First-principles data

| Compound | System | Theory | Average V–O(phosphoryl) bond length [Å] | Average V–O(oxo) bond length [Å] | Mean bond length ⟨V–O$_{w}$⟩ [Å] | Number of solute–outer water hydrogen bonds with the solute as donor | no. of H-bonds accepted from outer H₂O |
|---|---|---|---|---|---|---|---|
| [VO(HPO$_{4}$)(H$_{2}$O)$_{4}$] dissolved in water | octahedral, doublet, ligand bound by 1 phosphoryl O, protonated at phosphoryl O; ligand, in any protonation state: phosphate | B3LYP-D4/C-PCM with 12 explicit outer waters | 1.944 | 1.595 | 2.133 | 7 | 6 |